| formula | symmetry | functional | result |
|---|---|---|---|
| Cs₂YbInI₆ (cesium ytterbium indium iodide) | Fm3̄m | r2SCAN+rVV10 | net magnetic moment 0.0 μB/atom |
| Ag₂In₂TeS₃ | C2 | r2SCAN+rVV10 | bulk modulus 55 GPa |